crystal, system, functional, remark, result
interstitial C at the asymmetric 40.5° grain boundary (5 -14 3)/(-5 -13 6) (Σ23) in bcc Mo, "site ranked 25 of 82 from the most stable by a learned potential, 0.66 solute atoms per nm²", PBEsol + Landauer transport, the same calculation in r2SCAN missed its lab check on pure metals' clean boundaries, added area-specific resistance vs. the undoped boundary 0.063 fΩ m²; resistance-area product 0.954 fΩ m²; R̄ (incident from (5 1̄4 3) grain) 54.8 %; R̄ (incident from (5̄ 1̄3 6) grain) 54.3 %; Landauer conductance per unit area 0.5714 ×10¹⁵ S/m²
Mg at the Σ5 (310)[001] symmetric tilt grain boundary in fcc Cu, "substituting for Cu, 2.47 solute atoms per nm²", LAK + Landauer transport, the same calculation in r2SCAN missed its lab check on pure metals' clean boundaries; may not be converged, added area-specific resistance vs. the undoped boundary -0.005 fΩ m²; resistance-area product 0.152 fΩ m²; average probability of electron reflection 14.8 %; Landauer conductance per unit area 0.9720 ×10¹⁵ S/m²
C at the symmetric (112̄1)[11̄00] tilt GB in Ru (hcp), "interstitial, 4.77 solute atoms per nm²", r2SCAN + Landauer transport, this method missed its lab check on pure metals' clean boundaries, added area-specific resistance vs. the undoped boundary 0.25 fΩ m²; resistance-area product 0.645 fΩ m²; average probability of electron reflection 50.4 %; Landauer conductance per unit area 0.7803 ×10¹⁵ S/m²